| Formula | Symmetry | Case | Method | Remark | Computed energy band gap [eV] |
|---|---|---|---|---|---|
| (1 1 0) FeLiSi2O6 pyroxene surface | C2/c, no. 15 | d_slab = 12.6 Å | PBEsol | not the ground state; doubtful: two programs disagree under PBEsol | 0.6 |